Calculated properties

Crystal, Space group, Functional, Disordering temperature [K], "Temperature of full disorder by a learned potential's cluster expansion, scaled to DFT [K]", "Share of antisites at 1000 K by a learned potential's cluster expansion, scaled to DFT [%]", "Ordering energy by a learned potential's cluster expansion, scaled to DFT [meV per atom]"
chalcopyrite ZnSiAs2, -, "PET-MAD scaled to r2SCAN+rVV10, in a cluster expansion on structures that the potential relaxed and DFT didn't", 2149, 2217, 0.0, 106
CdSiAs2, "Pna2_1, #33", "PET-MAD scaled to r2SCAN+rVV10, in a cluster expansion on structures that the potential relaxed and DFT didn't", 3351, 3456, 0.0, 137